DFT results

cobalt tin iodide (CoSn2I6) (C2/m) | hybrid DFT (HSE06) | magnetic moment 0.3 Bohr magnetons per atom